{"formula": "gaseous ZrMeCl2", "case": "name: dichloro(methyl)zirconium", "xc": "CCSD(T)//ωB97X-D3(BJ)", "remark": "not checked against measurements; a ground state's spin is unsure", "adiabatic electron affinity [eV]": 1.19, "anion vertical detachment energy [eV]": 1.24}
{"formula": "gaseous GeHMe2Cl", "case": "name: chlorodimethylgermane", "xc": "PBE0-D3(BJ)//ωB97X-D3(BJ)", "remark": "not checked against measurements; the ion is at best metastable; a dipole-bound anion wouldn't show in this basis", "adiabatic electron affinity [eV]": -0.17}
{"formula": "gaseous Hf(NMe2)2(NEtMe)", "case": "name: bis(dimethylamido)(ethylmethylamido)hafnium", "xc": "ωB97M-V//ωB97X-D3(BJ)", "remark": "not checked against measurements; more diffuse functions might bind the anion more", "adiabatic electron affinity [eV]": 0.12, "anion vertical detachment energy [eV]": 0.17}
{"formula": "gaseous ZnMe2(SMe2)", "case": "name: (dimethyl sulfide)dimethylzinc", "xc": "ωB97M-V//ωB97X-D3(BJ)", "remark": "not checked against measurements; the ion is at best metastable; a dipole-bound anion wouldn't show in this basis", "adiabatic electron affinity (the anion is in loosely held pieces) [eV]": 0.00}